compound & space group & system & method & remark & result & experiment \\
\hline
Bi2O4Sr & C2/m & 2D sheet, 2 layers & PBE+D3(BJ) & - & cleavage energy 0.46 J/m2 & - \\
SiTa2Zn & Pmmm & - & PBEsol & - & volume 15.3 Å³/atom & - \\
AsGa3P2 (010) & Imm2 & 11.8 Å film & RPBE & - & ionization potential 5.08 eV & - \\
ordered GaSe0.5S0.5 & Pmn21 & - & PET-OMat-S (machine-learned potential) & - & volume 25.3 Å³/atom & - \\
AgCuSe3Sn (010) & Cm & 6.2 Å film & PBEsol & - & electron affinity 4.91 eV & - \\
BaCs4Na7 & P-3m1 & - & MS2 & doubtful: it includes the strain energy of another functional's geometry & energy of mixing from CsBa2 and CsNa2 in the P63/mmc structure 23.17 meV/atom & - \\
MgCl2 (magnesium chloride) & Pmma & - & GLLB-SC & - & computed smallest direct gap 8.077 eV & MgCl2 (R-3m): band gap = 9.2 eV \\
SSeW & P-3m1 & 2D sheet, 2 layers & r²SCAN & - & electron effective mass 0.56 m_e & - \\